Calculated properties

PBEsol (partly with r2SCAN force constants) + T-matrix predicts that zinc replacing aluminum (Zn_{Al}) in corundum (Al2O3) (q = -1) (remark: not checked against measurements; the defect's scattering is probably a little low; a charged defect's resonance can depend on the cell's size) has a lowest frequency of resonant phonon scattering, identified from phase shifts, sharp or broad of 4.3 THz.
DFT (r2SCAN) gives S on O's site next to a vacancy of Zn in wurtzite ZnO (P63mc) (charge 0, Cs symmetry, further mode above the host's phonon bands: the 2nd highest of 3, largest on an O with 3 Zn as neighbours) a harmonic vibrational wavenumber of 633 cm⁻¹.
one-shot HSE06 on r2SCAN+rVV10 orbitals and geometries predicts that a freestanding (111)-oriented ZrO2 thin film 6 cation layers thick, cut from the ferroelectric orthorhombic Pca2_1 phase (polar axis c, with 1 × (OH⁻ added on the positive face and H⁺ added on the negative face), doped with 1 Si for Zr per 46 Å² cell, dopants in the outermost cation layer at the polarization's positive face) (remark: not checked against measurements) has a Si incorporation energy with uptake of α-cristobalite SiO2 and release of monoclinic ZrO2 of 0.773 eV per Si.
DFT (r2SCAN) gives an O atom (bonded to 1 In and 2 Ga; 3.85 Å from the defect) at an O vacancy holding two H (charge 0; as two H on metals; the missing O was bonded to 1 In, 1 Ga and 1 Zn; nearest metals Zn at 1.8 Å, Ga at 2.1 Å, In at 2.6 Å, Ga at 3.1 Å and Ga at 3.2 Å) in amorphous phase of In-Ga-Zn-O with 1:2:1 cation stoichiometry (remark: not checked against measurements; a learned potential made the glass; with the core hole its sign may differ) an O 1s XPS binding energy shift (initial-state approximation) referenced to the mean of all O sites in the defect-free film of 0.15 eV and a ΔE_B(O 1s, initial state) with respect to the same site in the defect-free cell of 0.27 eV.
transition-state theory on r2SCAN+rVV10 gives the reaction O-SiHMe2* + O3 → O-SiMe2(OOOH)* (oxidant's insertion; following O-H* + SiH2Me2 → O-SiHMe2* + H2; the grafted Si is bonded to one O of the surface) on α-cristobalite SiO2(101) terminated by 4.9 non-geminal single silanol groups per nm² (surface supercell of 1.63 nm²) (remark: not checked against measurements; one determinant describes ozone poorly) a log10 of the number of barrier crossings per second per free site from the gas at 1 Torr, 300 °C of 4.8 and a log10 of the number of barrier crossings per second per free site from the gas at 1 Torr, 400 °C of 4.4.
PBEsol ΔSCF on r2SCAN+rVV10 geometries predicts that a C atom (bonded to 3 H and N; one of 6 alike) of intact adsorbed ZrCp(NMe2)3 on amorphous HfO2 with 6.7 OH per nm² (coverage 0.84 per nm²) (remark: not checked against measurements; one small patch, and a learned potential made the glass; a bond of the surface opens) has a C 1s BE shift vs. C bonded to 3 H and N in ZrCp(NMe2)3(g) of -0.80 eV.
PBEsol ΔSCF on HSE06 geometries predicts that an O atom (bonded to 1 Si at 1.61 Å and 1 Hf at 2.01 Å with an angle of 141°; 0.1 Å into the amorphous SiO2 from the SiO2/HfO2 interface nearest the channel's lower face) in a stack of HfO2/SiO2 gate stack on Si0.5Ge0.5(001) biaxially strained to Si (remark: atoms' shifts narrowly missed their lab check; one small model of the interface; the alloy is an ordered stand-in) has an O 1s BE shift (vs. mean line inside the a-SiO2 on top of the channel) of -1.36 eV, an initial-state part of ΔE_B(O 1s) w.r.t. the mean E_B of interior sites in the amorphous SiO2 atop the channel of -0.70 eV and an O 1s BE shift due to final-state effects, relative to the average line inside the amorphous SiO2 layer on the upper side of the channel of -0.66 eV.
HISS + one-dimensional multiphonon theory with HSE06 coupling gives In on Ge's site next to In on Ge's site in diamond-cubic Ge (Fd-3m) (net spin 1 μB at charge -1 and 0 μB at charge -2) (remark: the pair isn't bound at some charges; such values missed their lab check badly, and real capture can be far faster) a direct multiphonon electron capture cross-section at 300 K, charge state -1 of 3.9e-17 cm².
r2SCAN molecular dynamics gives one impact of a neutral 35 eV Ar atom on bare amorphous InGaZnO4 (incident along the normal, on a line that passes 0.86 Å from O 2.0 Å below the top and 1.02 Å from Zn 2.0 Å below the top, slab at 0 K, depths below the host's highest atom, negative above it) (remark: one trajectory, not a mean; a learned potential made the glass) a nearest-neighbor distance d_NN of the projectile at 1 fs of 3.85 Å, a nearest-neighbor distance d_NN of the projectile at 6 fs of 3.22 Å, a nearest-neighbor distance d_NN of the projectile at 11 fs of 2.60 Å, a nearest-neighbor distance d_NN of the projectile at 16.1 fs of 2.03 Å, a nearest-neighbor distance d_NN of the projectile at 21.7 fs of 1.57 Å and a nearest-neighbor distance d_NN of the projectile at 24.7 fs of 1.48 Å.
LAK on r2SCAN geometries predicts that an In atom (bonded to 6 O; 3.89 Å from the defect) at interstitial H (charge +1; as a hydroxyl; nearest metals In at 2.3 Å, In at 2.6 Å, In at 2.7 Å, In at 2.9 Å and In at 3.3 Å) in amorphous In-Ga-Zn oxide (In:Ga:Zn = 3:1:1) (remark: such values missed their lab check, which had only other elements; a learned potential made the glass; includes a lasting rearrangement of the glass) has a ¹¹⁵In NQCC (C_Q) of -221 MHz.
DFT (r2SCAN) gives VAl3 (I4/mmm) (D022 structure, in tension along [110], other stresses relaxed) a stored elastic energy at 15% elongation of 204.0 meV/atom, a stored elastic energy at 17.5% elongation of 258.3 meV/atom, a stored elastic energy at 20% elongation of 313.0 meV/atom and a stored elastic energy at 22.5% elongation of 365.0 meV/atom.
r2SCAN ΔSCF predicts that a vacant nitrogen site (Va_{N}) in sinoite (Si2N2O) (charge +3, atom: N with 4 Si at 1.79 to 2.04 Å, 4.5 Å from the defect) (remark: such values missed their lab check; metastable, as the same atoms form a lower defect; a lower, rearranged state exists) has a ΔBE(N 1s) vs. defect-free bulk of 2.64 eV, an initial-state term of ΔE_B(N 1s) (defective minus perfect crystal) of 2.96 eV and a core-hole screening component of the nitrogen 1s XPS chemical shift vs. the defect-free crystal of -0.32 eV.
harmonic transition-state theory on rev-vdW-DF2 gives H abstraction from HCOOH* forming HCOO* and H* on Ir(211) functionalized with 1.6 acac per nm² (1.82 nm² cell, acac: acetylacetonate) (remark: this method missed its lab check on clean surfaces' barriers; the layer has a lower arrangement that the search missed; counts from the reactant's rearranged layer; the top may be too high, as its layer is in a higher form than the reactant's; the search may have missed a lower arrangement of the layer; any barrier to entering the layer is left out) a decadic logarithm of the reactive sticking coefficient at 300 °C in the absence of blocking by the layer of 0.0.
RPBE//rev-vdW-DF2 predicts that adsorbed CH2CHCH → adsorbed CHCHCH + adsorbed H on θ-CuAl2(101) with Al/Cu termination (remark: the surface itself rearranges) has an E_TS − E_IS, with the adsorbed reactant as initial state of 1.16 eV.
vdW-DF2 gives CF2(ads) on clean Au(111) (intact molecule, surface coverage 0.86 nm^-2) (remark: the same calculation in r2SCAN+rVV10 missed its lab check; may include a relaxation of the slab itself; the real surface's reconstruction is left out) an adsorption energy E_ads (negative = exothermic) of -0.98 eV.
r2SCAN+rVV10 gives the band of the Si-H stretch of SiH bonded to three Si (2 modes per cell) at the reacting site after the step SiHCl3(g) → SiHCl2* + Cl* (at two neighbouring top atoms (bare Si and bare Si)) on Si(111) surface with all other sites capped by H (simulation cell of 1.2 nm²) (remark: the product may have lower forms) an average interatomic distance in the bonds that stretch of 1.489 Å and a bond-projected interatomic force constant in Cartesian coordinates of 16.3 eV/Å².